{"compound": "monoclinic Si₅C₇", "space_group": "Cm", "system": "(010) plane strained biaxially by +0.5%", "method": "r2SCAN meta-GGA", "longest Si–X distance (X = first-shell neighbor) [Å]": 2.768, "ε⊥ (normal to the (010) plane) [%]": -0.041}
{"compound": "orthorhombic SrSi₆N₈", "space_group": "Imm2", "method": "r2SCAN meta-GGA", "longest Si–X distance (X = first-shell neighbor) [Å]": 1.762}
{"compound": "ZrNiSi2", "space_group": "Pmn21", "system": "+1.6% biaxial strain in the (001) plane", "method": "DFT (PBE)", "longest Si–X distance (X = first-shell neighbor) [Å]": 2.976, "ε⊥ (normal to the (001) plane) [%]": -1.202}
{"compound": "Si3GeSn2", "space_group": "Imm2", "system": "-1.5% uniaxial strain along [010]", "method": "DFT (PBEsol)", "longest Si–X distance (X = first-shell neighbor) [Å]": 2.558, "mean ε_trans [%]": 0.369}
{"compound": "orthorhombic Pt₂GeSi", "space_group": "Pmn2₁", "method": "DFT (PBEsol)", "longest Si–X distance (X = first-shell neighbor) [Å]": 2.604}
{"compound": "orthorhombic SiGe", "space_group": "Amm2", "system": "(100) plane strained biaxially by +2.4%", "method": "DFT (PBE)", "longest Si–X distance (X = first-shell neighbor) [Å]": 2.492, "ε⊥ (normal to the (100) plane) [%]": -0.922}
{"compound": "Hf2TiSiO8", "space_group": "Cmm2", "method": "DFT (PBE)", "longest Si–X distance (X = first-shell neighbor) [Å]": 1.911}
{"compound": "orthorhombic cobalt nickel silicide Co₂Ni₃Si₁₀", "space_group": "Immm", "system": "+1.6% uniaxial deformation along [010]", "method": "DFT (PBEsol)", "longest Si–X distance (X = first-shell neighbor) [Å]": 2.762, "mean ε_trans [%]": -0.565}
{"compound": "orthorhombic titanium orthosilicate (TiSiO₄)", "space_group": "Cmmm", "system": "+2% uniaxial deformation along [001]", "method": "DFT (PBE)", "longest Si–X distance (X = first-shell neighbor) [Å]": 1.842, "mean ε_trans [%]": -0.627}
{"compound": "orthorhombic titanium iridium silicide TiIrSi", "space_group": "Pnma", "system": "+3.6% uniaxial deformation along [010]", "method": "DFT (PBEsol)", "longest Si–X distance (X = first-shell neighbor) [Å]": 2.746, "mean ε_trans [%]": -1.091}
{"compound": "orthorhombic cobalt platinum silicide Co₂PtSi₆", "space_group": "Immm", "system": "(100) plane strained biaxially by -2.25%", "method": "DFT (PBEsol)", "longest Si–X distance (X = first-shell neighbor) [Å]": 2.953, "ε⊥ (normal to the (100) plane) [%]": 2.221}
{"compound": "monoclinic titanium tantalum niobium silicide Ti₂TaNbSi₈", "space_group": "Cm", "system": "+0.5% uniaxial deformation along [001]", "method": "DFT (PBEsol)", "longest Si–X distance (X = first-shell neighbor) [Å]": 2.782, "mean ε_trans [%]": -0.105}
{"compound": "monoclinic SnGeSi₂O₈", "space_group": "C2", "system": "(100) plane strained biaxially by +2.4%", "method": "DFT (PBE)", "longest Si–X distance (X = first-shell neighbor) [Å]": 1.642, "ε⊥ (normal to the (100) plane) [%]": -1.005}
{"compound": "TiSi", "space_group": "Cmmm", "method": "DFT (PBEsol)", "longest Si–X distance (X = first-shell neighbor) [Å]": 2.795}
{"compound": "ZrSi2O6", "space_group": "C2", "system": "-2% uniaxial strain along [100]", "method": "DFT (PBE)", "longest Si–X distance (X = first-shell neighbor) [Å]": 1.641, "mean ε_trans [%]": 0.577}
{"compound": "WMoSi4", "space_group": "P2", "system": "-2.4% biaxial strain in the (001) plane", "method": "DFT (PBEsol)", "longest Si–X distance (X = first-shell neighbor) [Å]": 2.714, "ε⊥ (normal to the (001) plane) [%]": 1.385}
{"compound": "orthorhombic silicon disulfide", "space_group": "Ibam", "system": "-0.75% uniaxial deformation along [010]", "method": "PBE+D3(BJ)", "longest Si–X distance (X = first-shell neighbor) [Å]": 2.140, "mean ε_trans [%]": 0.297}
{"compound": "monoclinic Sc₂GeSiO₇", "space_group": "Cm", "system": "(010) plane strained biaxially by +2.4%", "method": "DFT (PBE)", "longest Si–X distance (X = first-shell neighbor) [Å]": 1.672, "ε⊥ (normal to the (010) plane) [%]": -2.480}
{"compound": "monoclinic GeSiN₂O", "space_group": "Cc", "system": "under 2 GPa", "method": "DFT (PBE)", "longest Si–X distance (X = first-shell neighbor) [Å]": 1.743, "change in cell volume [%]": -2.179}
{"compound": "NiSi", "space_group": "Pmmn", "system": "-3% uniaxial strain along [001]", "method": "r2SCAN meta-GGA", "longest Si–X distance (X = first-shell neighbor) [Å]": 2.632, "mean ε_trans [%]": 1.002}
{"compound": "MnP-type platinum silicide", "method": "DFT (PBE)", "longest Si–X distance (X = first-shell neighbor) [Å]": 2.896}
{"compound": "Hf2ZrGeSi2N8", "space_group": "C2", "system": "-1% uniaxial strain along [010]", "method": "DFT (PBEsol)", "longest Si–X distance (X = first-shell neighbor) [Å]": 1.775, "mean ε_trans [%]": 0.382}
{"compound": "monoclinic Mo₂SiGe₃", "space_group": "Pm", "system": "(001) plane strained biaxially by +1%", "method": "r2SCAN meta-GGA", "longest Si–X distance (X = first-shell neighbor) [Å]": 3.045, "ε⊥ (normal to the (001) plane) [%]": -0.475}
{"compound": "monoclinic zirconium titanium silicide ZrTi₃Si₄", "space_group": "Pm", "system": "(001) plane strained biaxially by -0.75%", "method": "DFT (PBEsol)", "longest Si–X distance (X = first-shell neighbor) [Å]": 2.848, "ε⊥ (normal to the (001) plane) [%]": 0.666}
{"compound": "MoCrSi2", "space_group": "P21", "system": "-2.4% biaxial strain in the (001) plane", "method": "DFT (PBEsol)", "longest Si–X distance (X = first-shell neighbor) [Å]": 3.101, "ε⊥ (normal to the (001) plane) [%]": 1.885}
{"compound": "orthorhombic GeSiO₄", "space_group": "Cmmm", "system": "+2% uniaxial deformation along [010]", "method": "DFT (PBEsol)", "longest Si–X distance (X = first-shell neighbor) [Å]": 1.809, "mean ε_trans [%]": -0.154}
{"compound": "orthorhombic strontium mercury silicide SrHg₂Si₂", "space_group": "Imm2", "system": "(001) plane strained biaxially by -1.2%", "method": "DFT (PBE)", "longest Si–X distance (X = first-shell neighbor) [Å]": 2.743, "ε⊥ (normal to the (001) plane) [%]": 0.763}
{"compound": "monoclinic tungsten molybdenum silicide W₃MoSi₈", "space_group": "C2/m", "system": "+0.75% uniaxial deformation along [010]", "method": "DFT (PBEsol)", "longest Si–X distance (X = first-shell neighbor) [Å]": 2.632, "mean ε_trans [%]": -0.141}
{"compound": "orthorhombic titanium niobium tantalum silicide TiNb₂TaSi₄", "space_group": "Pmm2", "system": "+2% uniaxial deformation along [100]", "method": "DFT (PBEsol)", "longest Si–X distance (X = first-shell neighbor) [Å]": 2.964, "mean ε_trans [%]": -1.079}
{"compound": "AuSi4", "space_group": "Ccce", "system": "at 5 GPa", "method": "DFT (PBEsol)", "longest Si–X distance (X = first-shell neighbor) [Å]": 2.566, "change in cell volume [%]": -3.938}
{"compound": "orthorhombic tantalum iridium silicide TaIrSi₂", "space_group": "Pmn2₁", "system": "(001) plane strained biaxially by +1.5%", "method": "DFT (PBE)", "longest Si–X distance (X = first-shell neighbor) [Å]": 2.767, "ε⊥ (normal to the (001) plane) [%]": -1.352}
{"compound": "SnSi2O6", "space_group": "C2", "system": "at 1.5 GPa", "method": "r2SCAN meta-GGA", "longest Si–X distance (X = first-shell neighbor) [Å]": 1.631, "change in cell volume [%]": -4.172}